First-principles data

formula; symmetry; case; theory; remark; result
iron zinc lead oxide (FeZnPb2O6); R3, rhombohedral; ε_[0001] = +1.5%, uniaxial; HSE; -; net magnetic moment μ 0.40 μ_B/atom
Sr-Bi compound Sr3Bi2; R-3c, rhombohedral; -; HSEsol; -; electron effective mass 0.13 m_e
copper cobalt iodide (Cu2CoI4); Fmm2, orthorhombic; under biaxial strain of +1.5% in the (001) plane; HSE; -; "energy at which optical absorption first reaches 10 per micrometre 2.723 eV; reflectance R at λ = 589 nm 17.42 %; RI at 589 nm 2.433; extinction coefficient k at 589 nm 0.000; RI at 193 nm 2.441; extinction coefficient k at 193 nm 0.698"
In; I4/mmm, tetragonal; ε_[001] = +1%, uniaxial; TM; -; "average DOS within approximately ±0.2 eV of the Fermi level 0.406 states/eV per atom; mean Fermi velocity ⟨v_F⟩ 16.26 10⁵ m/s"
Cd3GeS3Te; Amm2; -; r²SCAN; -; average volume per atom 26.4 A^3/atom
Cr-Rh-Ni compound CrRhNi2; F222, orthorhombic; under biaxial strain of -2.4% in the (001) plane; LAK; -; net magnetic moment μ 0.21 μ_B/atom
Ag2InAsSe4; I-4, tetragonal; -; MS2; -; electron effective mass 0.40 m_e
ZrW2AlC2; P63/mmc; -; HSE; doubtful: it includes the strain energy of another functional's geometry; heat of formation -0.37 eV/atom